Simulation summary

- NiCo$_{2}$PdTe$_{6}$ (space group R3, rhombohedral): r2SCAN meta-GGA N(E$_{F}$) with SOC 0.50 per eV per atom
- In$_{2}$Sn$_{4}$Bi (space group Cmmm, orthorhombic): r2SCAN meta-GGA ΔH$_{f}$ 0.2 eV atom⁻¹
- CrRh6Zn (space group P4/mmm): r2SCAN meta-GGA size of the Zn NMR quadrupolar coupling C$_{Q}$ 2.14 MHz, frequency of the uppermost Zn NQR line 0.642 MHz
- piemontite (Ca$_{2}$MnAl$_{2}$Si$_{3}$O$_{12}$(OH)): r2SCAN+U B/G ratio 2.12, longitudinal speed of sound 7.74 km s⁻¹, transverse speed of sound 4.16 km s⁻¹, mean acoustic wave velocity 4.65 km s⁻¹, Debye temperature T$_{D}$ 633 K, κ$_{L}$,min 1.9 W/(m·K)